Simulation summary

We ran r²SCAN on famatinite-type Cu3SbSe4 (-2.25% biaxial strain in the (110) plane) and found that its out-of-plane strain ε⊥ for the (110) orientation is 2.261 %.

We ran r²SCAN on the V-Ru compound V3Ru2 (space group P4/mmm, #123) (+2% biaxial strain in the (110) plane) and found that its out-of-plane strain ε⊥ for the (110) orientation is -1.917 %.

When ThCuPO (space group P4/nmm, #129) (+1% biaxial strain in the (110) plane) is calculated with r²SCAN, the out-of-plane strain ε⊥ for the (110) orientation is -0.774 %.

When Cs2HfBr5I (space group I4mm, #107) (-1% biaxial strain in the (110) plane) is calculated with HSE06, the out-of-plane strain ε⊥ for the (110) orientation is 0.866 %.

When the Nb-Cu-Al compound Nb5CuAl4 (space group P4/mmm, #123) (-0.8% biaxial strain in the (110) plane) is calculated with r²SCAN, the out-of-plane strain ε⊥ for the (110) orientation is 1.260 %.

We ran r²SCAN on Ta3B2 (tantalum boride) (space group P4/mbm, #127) (-1.5% biaxial strain in the (110) plane) and found that its out-of-plane strain ε⊥ for the (110) orientation is 0.999 %.

We ran r²SCAN on Cr3C2 (chromium carbide) (space group P4/mbm, #127) (+1% biaxial strain in the (110) plane) and found that its out-of-plane strain ε⊥ for the (110) orientation is -0.856 %.

We ran r²SCAN on tetragonal WB (+0.5% biaxial strain in the (110) plane) and found that its out-of-plane strain ε⊥ for the (110) orientation is -0.292 %.

We ran r²SCAN on SnGe4Se3Te2 (space group I4mm) (+2% biaxial strain in the (110) plane) and found that its out-of-plane strain ε⊥ for the (110) orientation is -0.144 %.

We ran r²SCAN on the Ti-Fe compound Ti2Fe (space group I4/mmm, #139) (+1% biaxial strain in the (110) plane) and found that its out-of-plane strain ε⊥ for the (110) orientation is -0.993 %.

When the Sr-Hg-Ga compound SrHg2Ga2 (space group P4/nmm, #129) (-2% biaxial strain in the (110) plane) is calculated with r²SCAN, the out-of-plane strain ε⊥ for the (110) orientation is 2.076 %.

We ran r²SCAN on the Ta-Co compound Ta2Co (space group I4/mcm, #140) (+1% biaxial strain in the (110) plane) and found that its out-of-plane strain ε⊥ for the (110) orientation is -1.128 %.